crystal, case, functional, remark, "lowest segregation energy E_seg,min with respect to the most stable solute site in bulk Rh (negative if bound) [eV]"
Ag-decorated Σ3(112)/[11̄0] STGB in fcc-Rh, solute concentration per unit boundary area: 1.41 nm⁻², GGA-PBEsol, the same calculation in r2SCAN missed its lab check, -0.37